First-principles data

At the PET-OMat-S (machine-learned potential) level, a neutral Al-site vacancy in platinum aluminum phosphide Pt₅AlP (P4/mmm) (28-atom cell, from the pure elements) shows a formation energy of 3.1 eV.